We ran DD-r2SCAN on a nearest-neighbor Ag_Zn–F_O pair in ZnO (most favourable atomic arrangement for each defect charge) (remark: not checked against measurements) and found that its lowest principal value of the elastic dipole tensor for q = +1, EF = E_VBM (positive = expansive) is 6.4 eV, its intermediate principal value of the force dipole tensor (elastic dipole, positive for dilation of the crystal) in the +1 charge state, EF at the valence band top is 10.9 eV and its highest principal component of the elastic dipole tensor, P_max (charge state +1, Fermi level at the valence band maximum, positive for expansion of the host) is 14.8 eV.
When a nearest-neighbor F_O–Y_La pair in hexagonal La2O3 in P-3m1 (most favourable atomic arrangement for each defect charge) is calculated with HSE06 (remark: not checked against measurements), the lowest principal value of the elastic dipole tensor for q = +1, EF = E_VBM (positive = expansive) is -3.6 eV, the intermediate principal value of the force dipole tensor (elastic dipole, positive for dilation of the crystal) in the +1 charge state, EF at the valence band top is -3.0 eV and the highest principal component of the elastic dipole tensor, P_max (charge state +1, Fermi level at the valence band maximum, positive for expansion of the host) is -2.1 eV.
We ran DD-r2SCAN on a nearest-neighbor S_Si–Sb_Si pair in Si (most favourable atomic arrangement for each defect charge) and found that its lowest principal value of the elastic dipole tensor for q = +1, EF = E_VBM (positive = expansive) is 2.1 eV, its intermediate principal value of the force dipole tensor (elastic dipole, positive for dilation of the crystal) in the +1 charge state, EF at the valence band top is 2.1 eV and its highest principal component of the elastic dipole tensor, P_max (charge state +1, Fermi level at the valence band maximum, positive for expansion of the host) is 15.9 eV.
When a nearest-neighbor C_i–F_i pair in 4H-SiC (most favourable atomic arrangement for each defect charge) is calculated with HSE06 (remark: the spin is unsure; not checked against measurements), the lowest principal value of the elastic dipole tensor for q = -1, EF = E_VBM (positive = expansive) is 17.2 eV, the intermediate principal value of the force dipole tensor (elastic dipole, positive for dilation of the crystal) in the -1 charge state, EF at the valence band top is 24.2 eV and the highest principal component of the elastic dipole tensor, P_max (charge state -1, Fermi level at the valence band maximum, positive for expansion of the host) is 33.9 eV.
When Si on Ga's site next to Te on P's site in zinc-blende GaP in F-43m (in its lowest form at each charge) is calculated with r²SCAN (remark: the pair may not be bound; not checked against measurements), the lowest principal value of the elastic dipole tensor for q = +2, EF = E_VBM (positive = expansive) is 8.2 eV, the intermediate principal value of the force dipole tensor (elastic dipole, positive for dilation of the crystal) in the +2 charge state, EF at the valence band top is 8.2 eV and the highest principal component of the elastic dipole tensor, P_max (charge state +2, Fermi level at the valence band maximum, positive for expansion of the host) is 9.4 eV.
We ran DD-r2SCAN on a nearest-neighbor Li_Ga–P_N pair in GaN (most favourable atomic arrangement for each defect charge) (remark: not checked against measurements) and found that its lowest principal value of the elastic dipole tensor for q = -1, EF = E_VBM (positive = expansive) is 10.1 eV, its intermediate principal value of the force dipole tensor (elastic dipole, positive for dilation of the crystal) in the -1 charge state, EF at the valence band top is 18.0 eV and its highest principal component of the elastic dipole tensor, P_max (charge state -1, Fermi level at the valence band maximum, positive for expansion of the host) is 18.0 eV.
We ran HSE06 on a nearest-neighbor Nb_Hf–F_i pair in baddeleyite-type HfO2 (most favourable atomic arrangement for each defect charge) (remark: the supercell may bias an open shell's anisotropy; not checked against measurements) and found that its lowest principal value of the elastic dipole tensor for q = +1, EF = E_VBM (positive = expansive) is -8.1 eV, its intermediate principal value of the force dipole tensor (elastic dipole, positive for dilation of the crystal) in the +1 charge state, EF at the valence band top is -3.6 eV and its highest principal component of the elastic dipole tensor, P_max (charge state +1, Fermi level at the valence band maximum, positive for expansion of the host) is 2.9 eV.
When Ir_Ga in GaAs (most favourable atomic arrangement for each defect charge) is calculated with DD-r2SCAN, the lowest principal value of the elastic dipole tensor for q = +1, EF = E_VBM (positive = expansive) is -2.9 eV, the intermediate principal value of the force dipole tensor (elastic dipole, positive for dilation of the crystal) in the +1 charge state, EF at the valence band top is -2.5 eV and the highest principal component of the elastic dipole tensor, P_max (charge state +1, Fermi level at the valence band maximum, positive for expansion of the host) is 3.5 eV.
We ran HSE06 on K_i in hafnon (HfSiO4) (in the lowest-energy configuration along its migration path) (remark: not checked against measurements) and found that its lowest principal value of the elastic dipole tensor for q = +1, EF = E_VBM (positive = expansive) is 8.3 eV, its intermediate principal value of the force dipole tensor (elastic dipole, positive for dilation of the crystal) in the +1 charge state, EF at the valence band top is 25.6 eV and its highest principal component of the elastic dipole tensor, P_max (charge state +1, Fermi level at the valence band maximum, positive for expansion of the host) is 27.3 eV.
We ran DD-r2SCAN on Mg on Al's site next to a vacancy of O in rhombohedral LaAlO3 in R-3c (in its lowest form at each charge) (remark: rough, as the host's stress is far from linear; not checked against measurements) and found that its lowest principal value of the elastic dipole tensor for q = -1, EF = E_VBM (positive = expansive) is 2.1 eV, its intermediate principal value of the force dipole tensor (elastic dipole, positive for dilation of the crystal) in the -1 charge state, EF at the valence band top is 8.3 eV and its highest principal component of the elastic dipole tensor, P_max (charge state -1, Fermi level at the valence band maximum, positive for expansion of the host) is 8.9 eV.
We ran DD-r2SCAN on N on O's site next to Sc on Mg's site in MgO in Fm-3m (in its lowest form at each charge) (remark: not checked against measurements) and found that its minimum principal component of the elastic dipole tensor for q = 0 (positive = expansive) is 7.9 eV, its median of the three elastic dipole tensor eigenvalues for the defect with charge 0 (positive when the crystal tends to expand) is 7.9 eV and its largest eigenvalue of the defect force-dipole tensor at charge 0 (positive when the defect expands the lattice) is 8.4 eV.
When a nearest-neighbor Mg_Al–Mg_Al pair in theta-Al2O3 (most favourable atomic arrangement for each defect charge) is calculated with HSE06 (remark: the supercell may bias an open shell's anisotropy; not checked against measurements), the lowest principal value of the elastic dipole tensor for q = +1, EF = E_VBM (positive = expansive) is 7.8 eV, the intermediate principal value of the force dipole tensor (elastic dipole, positive for dilation of the crystal) in the +1 charge state, EF at the valence band top is 19.6 eV and the highest principal component of the elastic dipole tensor, P_max (charge state +1, Fermi level at the valence band maximum, positive for expansion of the host) is 22.0 eV.
When Pd_Ge in rutile GeO2 (most favourable atomic arrangement for each defect charge) is calculated with HSE06 (remark: the supercell may bias an open shell's anisotropy; not checked against measurements), the lowest principal value of the elastic dipole tensor for q = -1, EF = E_VBM (positive = expansive) is 7.3 eV, the intermediate principal value of the force dipole tensor (elastic dipole, positive for dilation of the crystal) in the -1 charge state, EF at the valence band top is 13.8 eV and the highest principal component of the elastic dipole tensor, P_max (charge state -1, Fermi level at the valence band maximum, positive for expansion of the host) is 20.7 eV.
We ran r²SCAN on a nearest-neighbor Cl_O–Mg_Zr pair in m-ZrO2 (most favourable atomic arrangement for each defect charge) (remark: the supercell may bias an open shell's anisotropy; unreliable, as a carrier is only weakly bound; not checked against measurements) and found that its lowest principal value of the elastic dipole tensor for q = -2, EF = E_VBM (positive = expansive) is 3.3 eV, its intermediate principal value of the force dipole tensor (elastic dipole, positive for dilation of the crystal) in the -2 charge state, EF at the valence band top is 12.8 eV and its highest principal component of the elastic dipole tensor, P_max (charge state -2, Fermi level at the valence band maximum, positive for expansion of the host) is 18.1 eV.
When a nearest-neighbor F_O–Ti_Hf pair in ordered Hf0.5Zr0.5O2 in Pc (alloy with ordered site occupancies, energetically preferred defect structure taken separately for each charge) is calculated with DD-r2SCAN (remark: the supercell may bias an open shell's anisotropy; not checked against measurements), the lowest principal value of the elastic dipole tensor for q = -1, EF = E_VBM (positive = expansive) is 0.4 eV, the intermediate principal value of the force dipole tensor (elastic dipole, positive for dilation of the crystal) in the -1 charge state, EF at the valence band top is 3.8 eV and the highest principal component of the elastic dipole tensor, P_max (charge state -1, Fermi level at the valence band maximum, positive for expansion of the host) is 7.8 eV.
We ran HSE06 on Ag_Ga in CuAu-I ordered In0.5Ga0.5As (alloy with ordered site occupancies, energetically preferred defect structure taken separately for each charge) (remark: not checked against measurements) and found that its lowest principal value of the elastic dipole tensor for q = -2, EF = E_VBM (positive = expansive) is 1.9 eV, its intermediate principal value of the force dipole tensor (elastic dipole, positive for dilation of the crystal) in the -2 charge state, EF at the valence band top is 1.9 eV and its highest principal component of the elastic dipole tensor, P_max (charge state -2, Fermi level at the valence band maximum, positive for expansion of the host) is 5.8 eV.
We ran DD-r2SCAN on a nearest-neighbor Hf_Si–O_N pair in β-Si3N4 (most favourable atomic arrangement for each defect charge) (remark: not checked against measurements) and found that its lowest principal value of the elastic dipole tensor for q = +1, EF = E_VBM (positive = expansive) is 9.8 eV, its intermediate principal value of the force dipole tensor (elastic dipole, positive for dilation of the crystal) in the +1 charge state, EF at the valence band top is 19.2 eV and its highest principal component of the elastic dipole tensor, P_max (charge state +1, Fermi level at the valence band maximum, positive for expansion of the host) is 22.4 eV.
When Be on Ga's site next to Li on Ga's site in beta-Ga2O3 in C2/m (in its lowest form at each charge) is calculated with r²SCAN (remark: the supercell may bias an open shell's anisotropy; not checked against measurements), the minimum principal component of the elastic dipole tensor for q = 0 (positive = expansive) is -15.8 eV, the median of the three elastic dipole tensor eigenvalues for the defect with charge 0 (positive when the crystal tends to expand) is -2.3 eV and the largest eigenvalue of the defect force-dipole tensor at charge 0 (positive when the defect expands the lattice) is 7.9 eV.
We ran r²SCAN on S on O's site next to a vacancy of O in cubic Y2O3 in Ia-3 (in the lowest form on its migration path) (remark: a rival form or path lies close; not checked against measurements) and found that its lowest principal value of the elastic dipole tensor for q = +2, EF = E_VBM (positive = expansive) is 1.7 eV, its intermediate principal value of the force dipole tensor (elastic dipole, positive for dilation of the crystal) in the +2 charge state, EF at the valence band top is 11.6 eV and its highest principal component of the elastic dipole tensor, P_max (charge state +2, Fermi level at the valence band maximum, positive for expansion of the host) is 17.1 eV.
We ran DD-r2SCAN on a nearest-neighbor B_C–O_C pair in cubic C in Fd-3m (most favourable atomic arrangement for each defect charge) and found that its lowest principal value of the elastic dipole tensor for q = +1, EF = E_VBM (positive = expansive) is 6.4 eV, its intermediate principal value of the force dipole tensor (elastic dipole, positive for dilation of the crystal) in the +1 charge state, EF at the valence band top is 9.1 eV and its highest principal component of the elastic dipole tensor, P_max (charge state +1, Fermi level at the valence band maximum, positive for expansion of the host) is 9.1 eV.
When a nearest-neighbor Ca_Al–Si_Al pair in AlN (most favourable atomic arrangement for each defect charge) is calculated with HSE06 (remark: not checked against measurements), the minimum principal component of the elastic dipole tensor for q = 0 (positive = expansive) is 8.1 eV, the median of the three elastic dipole tensor eigenvalues for the defect with charge 0 (positive when the crystal tends to expand) is 11.7 eV and the largest eigenvalue of the defect force-dipole tensor at charge 0 (positive when the defect expands the lattice) is 15.1 eV.
We ran HSE06 on a nearest-neighbor Li_Zn–N_Se pair in ZnSe (most favourable atomic arrangement for each defect charge) (remark: not checked against measurements) and found that its lowest principal value of the elastic dipole tensor for q = -1, EF = E_VBM (positive = expansive) is -8.5 eV, its intermediate principal value of the force dipole tensor (elastic dipole, positive for dilation of the crystal) in the -1 charge state, EF at the valence band top is -8.5 eV and its highest principal component of the elastic dipole tensor, P_max (charge state -1, Fermi level at the valence band maximum, positive for expansion of the host) is -6.1 eV.
When Mo on In's site next to interstitial O in bixbyite In2O3 in Ia-3 (in its lowest form at each charge) is calculated with DD-r2SCAN (remark: not checked against measurements), the lowest principal value of the elastic dipole tensor for q = +3, EF = E_VBM (positive = expansive) is 3.9 eV, the intermediate principal value of the force dipole tensor (elastic dipole, positive for dilation of the crystal) in the +3 charge state, EF at the valence band top is 7.4 eV and the highest principal component of the elastic dipole tensor, P_max (charge state +3, Fermi level at the valence band maximum, positive for expansion of the host) is 10.9 eV.
When Zr_i in rutile SnO2 in P4_2/mnm (in the lowest-energy configuration along its migration path) is calculated with PBEsol (remark: not checked against measurements), the lowest principal value of the elastic dipole tensor for q = +4, EF = E_VBM (positive = expansive) is 12.9 eV, the intermediate principal value of the force dipole tensor (elastic dipole, positive for dilation of the crystal) in the +4 charge state, EF at the valence band top is 18.7 eV and the highest principal component of the elastic dipole tensor, P_max (charge state +4, Fermi level at the valence band maximum, positive for expansion of the host) is 26.6 eV.
When interstitial Cu in Si2N2O in Cmc21 (in the lowest form on its migration path) is calculated with r²SCAN (remark: the supercell may bias an open shell's anisotropy; not checked against measurements), the minimum principal component of the elastic dipole tensor for q = 0 (positive = expansive) is 4.0 eV, the median of the three elastic dipole tensor eigenvalues for the defect with charge 0 (positive when the crystal tends to expand) is 4.6 eV and the largest eigenvalue of the defect force-dipole tensor at charge 0 (positive when the defect expands the lattice) is 5.3 eV.
We ran DD-r2SCAN on a nearest-neighbor P_Si–P_Si pair in zircon (ZrSiO4) (most favourable atomic arrangement for each defect charge) (remark: the pair may not be bound; not checked against measurements) and found that its lowest principal value of the elastic dipole tensor for q = +2, EF = E_VBM (positive = expansive) is -10.9 eV, its intermediate principal value of the force dipole tensor (elastic dipole, positive for dilation of the crystal) in the +2 charge state, EF at the valence band top is -2.5 eV and its highest principal component of the elastic dipole tensor, P_max (charge state +2, Fermi level at the valence band maximum, positive for expansion of the host) is -2.3 eV.
We ran r²SCAN on a nearest-neighbor P_In–Si_In pair in InP (most favourable atomic arrangement for each defect charge) and found that its lowest principal value of the elastic dipole tensor for q = +2, EF = E_VBM (positive = expansive) is -13.6 eV, its intermediate principal value of the force dipole tensor (elastic dipole, positive for dilation of the crystal) in the +2 charge state, EF at the valence band top is -13.1 eV and its highest principal component of the elastic dipole tensor, P_max (charge state +2, Fermi level at the valence band maximum, positive for expansion of the host) is -3.4 eV.
We ran PBEsol on a nearest-neighbor W_Co–V_Co pair in hcp Co (in the lowest-energy configuration along its migration path) (remark: the same calculation in RPBE missed its lab check) and found that its P_min, lowest principal value of the elastic dipole tensor Pij (P > 0 for expansion) is -0.3 eV, its P2, elastic dipole tensor eigenvalue with P1 ≤ P2 ≤ P3 (positive for expansion) is 0.4 eV and its elastic dipole tensor, max. principal value (> 0 for expansion) is 0.7 eV.
We ran r²SCAN on Al on Si's site next to interstitial K in α-quartz SiO2 in P3221 (in its lowest form at each charge) (remark: the supercell may bias an open shell's anisotropy; depends on the cell's size; not checked against measurements) and found that its lowest principal value of the elastic dipole tensor for q = +1, EF = E_VBM (positive = expansive) is 2.7 eV, its intermediate principal value of the force dipole tensor (elastic dipole, positive for dilation of the crystal) in the +1 charge state, EF at the valence band top is 9.6 eV and its highest principal component of the elastic dipole tensor, P_max (charge state +1, Fermi level at the valence band maximum, positive for expansion of the host) is 17.2 eV.
We ran RPBE on Al on Pt's site next to a vacancy of Pt in Pt in Fm-3m (in the lowest form on its migration path) (remark: the same calculation in PBEsol missed its lab check) and found that its P_min, lowest principal value of the elastic dipole tensor Pij (P > 0 for expansion) is -13.1 eV, its P2, elastic dipole tensor eigenvalue with P1 ≤ P2 ≤ P3 (positive for expansion) is -12.7 eV and its elastic dipole tensor, max. principal value (> 0 for expansion) is -12.7 eV.
When a nearest-neighbor Be_B–V_N pair in c-BN (most favourable atomic arrangement for each defect charge) is calculated with HSE06 (remark: not checked against measurements), the lowest principal value of the elastic dipole tensor for q = +1, EF = E_VBM (positive = expansive) is 3.0 eV, the intermediate principal value of the force dipole tensor (elastic dipole, positive for dilation of the crystal) in the +1 charge state, EF at the valence band top is 11.4 eV and the highest principal component of the elastic dipole tensor, P_max (charge state +1, Fermi level at the valence band maximum, positive for expansion of the host) is 11.4 eV.
When a nearest-neighbor Li_Be–H_i pair in wurtzite BeO (most favourable atomic arrangement for each defect charge) is calculated with DD-r2SCAN (remark: not checked against measurements), the minimum principal component of the elastic dipole tensor for q = 0 (positive = expansive) is 7.8 eV, the median of the three elastic dipole tensor eigenvalues for the defect with charge 0 (positive when the crystal tends to expand) is 11.1 eV and the largest eigenvalue of the defect force-dipole tensor at charge 0 (positive when the defect expands the lattice) is 11.3 eV.